| compound | symmetry | functional | net spin moment [μB per atom] |
|---|---|---|---|
| CdVF4 | P2/c | r2SCAN+U | 0.00 |
| Mg2Al2Se5 | P21, #4 | r2SCAN+rVV10 | 0.00 |
| AuCdSn3 | R-3m, #166 | DFT (PBEsol) | 0.00 |
| Sc2IrO6 | P42/mnm, #136 | r2SCAN meta-GGA | 0.00 |
| Ta2W2Ni | I4/mmm | DFT (PBE) | 0.05 |
| GdNiPb | P-62m, #189 | r2SCAN meta-GGA | 2.41 |
| KCdP | P63/mmc, #194 | r2SCAN+rVV10 | 0.00 |
| Mg3AsN | Imma, #74 | r2SCAN meta-GGA | 0.00 |
| Cs2Hg6S7 | P42nm | r2SCAN+rVV10 | 0.00 |
| LiC2O2 | C2/m, #12 | r2SCAN meta-GGA | 0.00 |
| Lu2O(OH)4 | P21, #4 | r2SCAN+D4 | 0.00 |
| Li5Ti4Ni5Al6 | R3m, #160 | DFT (PBE) | 0.00 |